Task: estimate the r2SCAN+rVV10 result for PH3 on an initially clean (110) surface of InAs (molecular adsorption, coverage 0.64 nm⁻²).
Answer: Bader charge on the adsorbate (net, positive for electron loss) 0.11 e and ΔE_vac on adsorption -0.43 eV

Task: estimate the ωB97M-V/SMD//B3LYP-D4 result for the intermediate in the aqueous cleavage of the Si-H bond of SiH2(OH)-H by HF2⁻ (3 further explicit waters, etchant at 1 mol/L, associative path; at this point: adduct).
Answer: WBI(Si–H_leaving) 0.90, IAO atomic charge at the Si centre 1.06 e, q_IAO(leaving H) -0.22 e and Wiberg bond index (WBI) for the new Si-F bond 0.43

Q: What does r2SCAN+rVV10 give for m-ZrO2 (space group P21/c) with substitutional Sc at 3.12% of cation sites and H at 1.56% of anion sites (no applied stress, one SQS realization with cell contents Zr31ScO63H)?
A: The average effective coordination number of H is 2.9 and the mean bond distance of H to its bonded neighbours is 2.148 angstrom.

Task: estimate the r2SCAN+rVV10//rev-vdW-DF2 result for the reaction AlI* → Al* + I* on Al/Cu-terminated η2-CuAl(001) (axes b < c < a) (remark: this method puts whole depositions too far uphill).
Answer: surface reaction energy ΔE, each adsorbate in its own cell -0.07 eV

Task: estimate the GGA-PBEsol result for the band of the torsion of OH bonded to Hf (one mode per cell) at the reacting site before the step Hf-O-H* + Ti(OMe)4 → Hf-O-Ti(OMe)3* + MeOH (earlier: HfCl4 binds at O-H and loses Cl as HCl, then H2O replaces the grafted group's Cl with OH, releasing HCl (three times)) on α-cristobalite SiO2(101) surface with 4.9 single silanol groups per nm² (cell area 1.6 nm²) (remark: not checked against measurements; less sure, as it couples to atoms that were held).
Answer: out-of-plane IR intensity per cell 12 km/mol

Q: What does r2SCAN with HSE06 band edges give for a substitutional Ir impurity at the Te site in alpha-tellurium dioxide (growth conditions chosen to minimise the dopant's formation energy, chemical potentials of -0.66 eV (Ir) and -0.97 eV (Te) referenced to the elements) (remark: an unsure finite-size correction; not checked against measurements)?
A: The formation energy at the VBM for charge state -5 is 17.46 eV.

Q: What does optB88-vdW//rev-vdW-DF2 give for the elementary step cyclo[C(CH3)(SiH3)CHCHCHCH]* → (MeCp)* + SiH3* on Si-terminated (021) ZrSi2 in the c < a < b axis convention (remark: the same calculation in rev-vdW-DF2 missed its lab check)?
A: The intrinsic activation energy of the surface step, from the adsorbed reactant is 0.62 eV and the saddle-point energy with respect to the gaseous reactant is -0.56 eV.

Task: estimate the LAK on r2SCAN geometries result for an O atom (bonded to 2 In and 1 Ga; 3.28 Å from the defect) at an O vacancy with one H 3.0 Å away (charge -1; as H on metal; the missing O was bonded to 1 In, 1 Ga and 1 Zn; the metals nearest to the vacant site are Zn at 1.6 Å, In at 2.0 Å, Ga at 2.5 Å, Zn at 3.1 Å and Zn at 3.5 Å) in a-InGaZnO4 (cooling rate 270 K/ps) (remark: such values missed their lab check; a learned potential made the glass; it may ionize in a larger cell; metals trap two of the electrons, and in HSE06 such forms are almost never as stable as charge +1; includes a lasting rearrangement of the glass).
Answer: C_Q(¹⁷O) 3.88 MHz

Task: estimate the r2SCAN+rVV10 result for Ti-alloyed polar Pca2₁ Hf0.75Zr0.25O2 with Ti on 6.25% of cation sites (stress-free, one Hf23Zr7Ti2O64 SQS, most favourable unconstrained ferroelectric reversal path identified in a cell of 32 f.u.).
Answer: volume per cation at the transition state 32.70 Å^3 and calculated electronic band gap (at the transition state) 3.5 eV

Q: What does PBEsol on r2SCAN geometries give for yttrium interstitial in amorphous Ta3N5 (EF at midgap) (remark: not checked against measurements; a learned potential made the glass)?
A: The most stable charge state is 3 e.

Q: What does r²SCAN give for a Ga atom (bonded to 4 O; 3.67 Å from the defect) at an O vacancy holding one H (charge +1; as H on metal; the missing O was bonded to 1 In and 2 Ga; nearest metals Ga at 1.6 Å, Ga at 2.0 Å, In at 2.5 Å, Ga at 3.3 Å and Ga at 3.6 Å) in amorphous indium gallium oxide with an atomic In:Ga ratio of 1:5 (remark: such values missed their lab check; a learned potential made the glass)?
A: The ⁷¹Ga quadrupolar coupling constant C_Q is 22.4 MHz and the EFG asymmetry parameter η is 0.58.

Task: estimate the RPBE on r2SCAN geometries result for Re in an interstitial position in divanadium nitride (V2N) (space group P-31m) (remark: not checked against measurements).
Answer: dissolution energy of Re, referenced to bulk Re 5.85 eV

Q: What does r²SCAN give for platinum at the (10-11)[1-210] symmetric tilt grain boundary in hcp ruthenium (one solute per 0.66 nm² of boundary area) (remark: only its sign was checked against measurements)?
A: The change in Griffith work of interfacial separation per solute atom (Rice-Wang, negative if embrittling), solute at the energetically preferred site on either fracture surface is -0.78 eV and the ΔW_sep (solute at its lowest-energy fracture-surface site) is -0.19 J/m^2.

Q: What does r2SCAN+rVV10 give for a substitutional Cu impurity at the Sb site in BiSbTe3 (space group P2/m) (alloy with an ordered atomic arrangement)?
A: The Bader charge of the Cu atom in charge state -2 is 0.21 e.

Task: estimate the ωB97M-V/SMD//B3LYP-D4 result for the aqueous reaction HF + Si(OH)3(Si(OH)3) → SiH(OH)3 + SiF(OH)3 (undissociated molecules at 1 mol/L in pure water, no explicit solvent) (remark: checked against only a few measurements; the continuum hydrates HF too weakly).
Answer: Gibbs free energy of reaction at 25 °C -177.5 kJ mol⁻¹ and electronic reaction energy ΔE -167.4 kJ mol⁻¹

Q: What does DD-PBE0 on HSE06 geometries give for a substitutional Mn impurity at the Ga site complexed with H in an interstitial position in gallium(III) nitride (GaN) (charge 0, spin 5/2, about C3v symmetry, nucleus: Ga with 4 N at 1.93 to 1.95 Å, 3.85 Å from the atom with the most spin, mean of 3 alike) (remark: the isotropic part lacks core polarization)?
A: The A_iso(⁶⁹Ga) is -0.81 MHz and the dipolar hyperfine coupling T(⁶⁹Ga) (A∥ = A_iso + 2T) is 0.28 MHz.

Q: What does ωB97X-D3(BJ) give for gaseous IrH(EtCp)(SiH3)(CO)?
A: The electric dipole magnitude is 4.26 D.

Task: estimate the HSE06 result for an Au substitutional complexed with vanadium in an interstitial position in silicon (Si) (charge +2, spin 1, about C2v symmetry, nucleus: Si with 4 Si at 2.35 to 2.36 Å, 4.8 Å from the atom with the most spin, mean of 2 alike) (remark: the isotropic part lacks core polarization).
Answer: smallest-magnitude principal value of the ²⁹Si hyperfine tensor -7.69 MHz, ²⁹Si principal hyperfine coupling constant (intermediate in magnitude) -10.2 MHz and ²⁹Si principal hyperfine coupling constant of largest magnitude -11.2 MHz

Task: estimate the r2SCAN ΔSCF on r2SCAN+rVV10 geometries result for a surface Ti atom (bonded to 7 Si, and to F of the adsorbate; 0.1 Å above the adsorbate-free surface's top heavy atom) beside reacted SF4 (split into S (on Si and Ti), 3 × F (on Ti) and F (on Si and Ti)) on clean C54-TiSi2(001) slab (coverage = 0.64/nm2) (remark: its lab check passed, but had no case like this; the thin slab distorts; the surface is metastable, as it has a lower form; its calibration, in a metal, may not carry over; other products may be lower).
Answer: Ti 2p3/2 binding energy (referenced to the Fermi level, calibrated to one measured line) 454.50 eV

Q: What does PBEsol on r2SCAN geometries give for a substitutional Re impurity at the Ta site in Ta4N3 (space group I4/mmm) (rocksalt superstructure with ordered vacancies, minimum over the inequivalent sites) (remark: not checked against measurements)?
A: The solution energy of Re relative to bulk Re and bulk Ta is 2.20 eV.

Q: What does r²SCAN give for hexagonal wurtzite CdS (P6₃mc) containing 2.8×10²⁰ Br per cm³ on S sites, 1.39% of them (neutral dopants in a periodic supercell, lattice constants fixed at the undoped r2SCAN+rVV10 values, without SOC) (remark: not checked against measurements)?
A: The valence band edge shift due to doping (lowest split component) is -0.249 eV, the spectral weight of the lowest VBM-derived level is 8 %, the shift caused by doping in the second lowest of the levels split from the top of the valence band is 0.002 eV and the Bloch spectral weight of the second level of the split VBM in order of increasing energy is 90 %.

Q: What does HSE06-D3(BJ)//r2SCAN+rVV10 with a ωB97M-V cluster correction give for the etch step (*Ge)3GeH + Br(g) → (*Ge)3Ge• + HBr(g) (Br• taking H) on (111)-oriented germanium in which every top surface atom carries one H atom (1.25 nm² surface cell) (remark: r2SCAN+rVV10 missed its lab check on barriers; no saddle was found; semilocal DFT tends to lower or remove radicals' barriers)?
A: The ΔE_overall (maximum of later-state minus earlier-state energy, incl. desorption) is 0.15 eV.

Q: What does HSE06 give for a substitutional Al impurity at the Y site complexed with a substitutional F impurity at the O site in cubic yttria (space group Ia-3) (lowest-energy structure taken separately for each charge) (remark: the supercell may bias an open shell's anisotropy; a charge isn't stable at this strain; not checked against measurements)?
A: The CTL (+1/0) referenced to the valence band edge, cell volume changed hydrostatically by +1.5% is 4.970 eV and the thermodynamic transition level +1/0 above the valence band edge for +2% biaxial strain on (001), in the most stable defect orientation is 4.925 eV.

Q: What does r2SCAN+rVV10 give for a freestanding (101)-oriented ZrO2 thin film 8 cation layers thick, cut from the ferroelectric orthorhombic Pca2_1 phase (c as polar axis, positive polar surface functionalized with OH⁻ and negative one with H⁺, areal density 1 per 37 Å² each) (remark: not checked against measurements; the bare film is only metastable)?
A: The E(products) − E(reactants) per pair of charges put on the faces when the bare slab takes up H2O is -3.451 eV.